DFT results

r²SCAN+rVV10 run on Mg2PdGeO6 [R3] finished: bulk modulus = 183 GPa
r2SCAN run on Ta4WC4 [Pnma] finished: bulk modulus = 325 GPa
r2SCAN run on PtTi5O12 [P21212] finished: bulk modulus = 232 GPa
r²SCAN+U run on Mg11Mo12O48 [P-1] finished: bulk modulus = 51 GPa
r²SCAN+rVV10 run on In4PbBi3 [I4/mcm] finished: bulk modulus = 46 GPa
r²SCAN+rVV10 run on PbVO3(OH) [P-1] finished: bulk modulus = 22 GPa
r2SCAN run on WC (tungsten carbide) [Pm-3m] finished: bulk modulus = 309 GPa [measured: WC (WC type, P-6m2): bulk modulus = 384 GPa]
r2SCAN run on YRh3 [P6_3/mmc] finished: bulk modulus = 181 GPa